Simulation summary

crystal	system	functional	Al–O separation for the bond that undergoes scission in the reaction [Å]	MBO(Al–O) for the bond broken during the reaction	Si–Cl separation for the bond that undergoes scission in the reaction [Å]	MBO(Si–Cl) for the bond broken during the reaction	Al-Cl internuclear distance for the bond formed in going from reactants to products [Å]	Al-Cl MBO (bond formed on reaction)
product complex of the gas-phase reaction Al(CH3CH(CH3)O)(CH3)2 + SiCl(OSiH3)3 → Al(CH3)2Cl + Si(OSiH3)3(OCH(CH3)2)	singlet; second reactant: a molecular model of a chloride; surface modeled: silica	ωB97X-D3(BJ)	1.96	0.46	3.35	0.08	2.18	0.90